Computed values

When Y on Al's site next to Y on Al's site in α-Al2O3 (space group R-3c) (charge -1, spin 1/2, about C1 symmetry, nucleus: O with 2 Al at 1.79 to 1.94 Å and 2 Y at 2.08 to 2.18 Å, 2.08 Å from the atom with the most spin) is calculated with DD-PBE0 on HSE06 geometries, the isotropic part of the ¹⁷O hyperfine tensor is -0.65 MHz, the axial component of the ¹⁷O hyperfine tensor, (A∥ − A_iso)/2 is -3.89 MHz, the nuclear quadrupole coupling constant of ¹⁷O is -4.47 MHz and the Voronoi spin population of the atom is 0.065 electrons.
We ran PBEsol on HSE06 geometries on Cl on O's site next to Nb on Zr's site in monoclinic ZrO2 (space group P21/c) (charge 0, spin 1, on the O site with 3 Zr at a mean 2.09 Å, about C1 symmetry, nucleus: O with 3 Zr at 2.15 to 2.24 Å and 1 Nb at 2.24 Å, 2.24 Å from the atom with the most spin) and found that its isotropic part of the ¹⁷O hyperfine tensor is 1.47 MHz, its axial component of the ¹⁷O hyperfine tensor, (A∥ − A_iso)/2 is 1.11 MHz, its nuclear quadrupole coupling constant of ¹⁷O is -1.47 MHz and its Voronoi spin population of the atom is 0.047 electrons.
We ran DD-PBE0 on HSE06 geometries on a Ti–Zr defect pair (Ti(Hf)–Zr(Hf)) in baddeleyite-type HfO2 (charge -2, spin 1, about C1 symmetry, nucleus: O with 1 Zr at 1.96 Å, 1 Hf at 2.05 Å and 1 Ti at 2.14 Å, 2.14 Å from the atom with the most spin) and found that its isotropic part of the ¹⁷O hyperfine tensor is 3.41 MHz, its axial component of the ¹⁷O hyperfine tensor, (A∥ − A_iso)/2 is 0.26 MHz, its nuclear quadrupole coupling constant of ¹⁷O is -0.49 MHz and its Voronoi spin population of the atom is 0.041 electrons.
When B on Mg's site next to a vacancy of O in MgO (space group Fm-3m) (charge +2, spin 1/2, about Cs symmetry, nucleus: O with 6 Mg at 2.07 to 2.15 Å, 3.69 Å from the atom with the most spin) is calculated with DD-PBE0 on HSE06 geometries, the isotropic part of the ¹⁷O hyperfine tensor is -18.4 MHz, the axial component of the ¹⁷O hyperfine tensor, (A∥ − A_iso)/2 is -2.91 MHz, the nuclear quadrupole coupling constant of ¹⁷O is -0.54 MHz and the Voronoi spin population of the atom is 0.019 electrons.
We ran r2SCAN on HSE06 geometries on a Zr–Zr defect pair (Zr(Y)–Zr(Y)) in bixbyite Y2O3 (charge -1, spin 1/2, on the Y site with 6 O at a mean 2.28 Å and the Y site with 6 O at a mean 2.28 Å, about C1 symmetry, nucleus: O with 4 Y at 2.23 to 2.31 Å, 4.07 Å from the atom with the most spin) (remark: in a test radical the isotropic part was over 25% off the all-electron value) and found that its isotropic part of the ¹⁷O hyperfine tensor is -10.0 MHz and its axial component of the ¹⁷O hyperfine tensor, (A∥ − A_iso)/2 is -2.46 MHz.
We ran HSE06 on a Fe–Li defect pair (Fe(Ga)–Li(Ga)) in beta-Ga2O3 (charge 0, spin 5/2, on the Ga site with 4 O at a mean 1.84 Å and the Ga site with 6 O at a mean 2.00 Å, about C1 symmetry, nucleus: O with 2 Ga at 1.83 to 1.98 Å and 1 Fe at 1.94 Å, 1.94 Å from the atom with the most spin) and found that its isotropic part of the ¹⁷O hyperfine tensor is -12.9 MHz, its axial component of the ¹⁷O hyperfine tensor, (A∥ − A_iso)/2 is -1.89 MHz, its nuclear quadrupole coupling constant of ¹⁷O is 5.15 MHz, its EFG asymmetry parameter η is 0.45, its Voronoi spin population of the atom is 0.117 electrons and its s-orbital spin population in the atom's PAW sphere is 0.008 electrons.
When Ag on Zn's site next to Al on Zn's site in wurtzite ZnO (space group P63mc) (charge +1, spin 1/2, about C1 symmetry, nucleus: O with 3 Zn at 1.95 to 1.97 Å and 1 Ag at 2.10 Å, 2.1 Å from the atom with the most spin) is calculated with DD-PBE0 on HSE06 geometries, the isotropic part of the ¹⁷O hyperfine tensor is -20.6 MHz, the axial component of the ¹⁷O hyperfine tensor, (A∥ − A_iso)/2 is -24.5 MHz, the nuclear quadrupole coupling constant of ¹⁷O is -2.28 MHz and the Voronoi spin population of the atom is 0.145 electrons.
When Fe on Hf's site in HfSiO4 (space group I41/amd) (charge -2, spin 2, about D2d symmetry, nucleus: O with 1 Si at 1.63 Å and 2 Hf at 2.08 to 2.32 Å, 4.56 Å from the atom with the most spin, mean of 4 alike) is calculated with PBEsol on HSE06 geometries, the isotropic part of the ¹⁷O hyperfine tensor is -0.70 MHz, the axial component of the ¹⁷O hyperfine tensor, (A∥ − A_iso)/2 is -0.19 MHz, the nuclear quadrupole coupling constant of ¹⁷O is -2.56 MHz and the Voronoi spin population of the atom is 0.002 electrons.
We ran PBEsol on HSE06 geometries on Ag on Hf's site in HfZrO4 (space group Pc) (polar orthorhombic phase, Hf and Zr in alternate (001) planes, charge 0, spin 1/2, about C1 symmetry, nucleus: O with 1 Ag at 2.06 Å, 2 Zr at 2.15 to 2.31 Å and 1 Hf at 2.19 Å, 2.64 Å from the atom with the most spin) and found that its isotropic part of the ¹⁷O hyperfine tensor is -4.66 MHz, its axial component of the ¹⁷O hyperfine tensor, (A∥ − A_iso)/2 is -2.98 MHz, its nuclear quadrupole coupling constant of ¹⁷O is -5.00 MHz and its Voronoi spin population of the atom is 0.016 electrons.
When a Zr–O defect pair (Zr(Si)–O(i)) in α-quartz SiO2 (charge +1, spin 1/2, about C1 symmetry, nucleus: O with 1 O at 1.31 Å and 1 Si at 1.71 Å, 1.31 Å from the atom with the most spin) is calculated with HSE06, the isotropic part of the ¹⁷O hyperfine tensor is -34.6 MHz, the axial component of the ¹⁷O hyperfine tensor, (A∥ − A_iso)/2 is -59.8 MHz, the nuclear quadrupole coupling constant of ¹⁷O is -13.1 MHz, the EFG asymmetry parameter η is 0.48, the Voronoi spin population of the atom is 0.321 electrons and the s-orbital spin population in the atom's PAW sphere is 0.006 electrons.
When vanadium at the Ti position in rutile TiO2 (charge -1, spin 1, about D2h symmetry, nucleus: O with 2 Ti at 1.89 to 1.92 Å and 1 V at 2.01 Å, 2.01 Å from the atom with the most spin, mean of 4 alike) is calculated with PBEsol on HSE06 geometries, the isotropic part of the ¹⁷O hyperfine tensor is 3.42 MHz, the axial component of the ¹⁷O hyperfine tensor, (A∥ − A_iso)/2 is -1.29 MHz, the nuclear quadrupole coupling constant of ¹⁷O is 1.09 MHz and the Voronoi spin population of the atom is 0.015 electrons.
We ran PBEsol on HSE06 geometries on an Al–Si defect pair (Al(Ge)–Si(Ge)) in alpha-quartz GeO2 (charge +1, spin 1, about C1 symmetry, nucleus: O with 1 Si at 1.60 Å and 1 Ge at 1.76 Å, 5.33 Å from the atom with the most spin) and found that its isotropic part of the ¹⁷O hyperfine tensor is -0.98 MHz, its axial component of the ¹⁷O hyperfine tensor, (A∥ − A_iso)/2 is -7.73 MHz, its nuclear quadrupole coupling constant of ¹⁷O is -6.00 MHz and its Voronoi spin population of the atom is 0.096 electrons.
When Ni at the La position in hexagonal La2O3 (space group P-3m1, no. 164) (charge +1, spin 2, about Cs symmetry, nucleus: O with 1 Ni at 1.87 Å and 3 La at 2.52 to 2.62 Å, 1.87 Å from the atom with the most spin) is calculated with r2SCAN on HSE06 geometries (remark: a lower, rearranged state exists; in a test radical the isotropic part was over 25% off the all-electron value), the isotropic part of the ¹⁷O hyperfine tensor is -14.5 MHz and the axial component of the ¹⁷O hyperfine tensor, (A∥ − A_iso)/2 is 4.31 MHz.